Calculated properties

hexagonal GaN, -1.6% biaxial strain in the (11-20) plane by PBEsol (remark: doubtful) → strain normal to the (11-20) plane 1.115 %
T2-Al2C2Mg (P-3m1, no. 164), +1.6% biaxial strain in the (11-20) plane by PBEsol → strain normal to the (11-20) plane -0.630 %
AlB2-type B2Nb, +2% biaxial strain in the (11-20) plane by PBEsol → strain normal to the (11-20) plane -0.982 %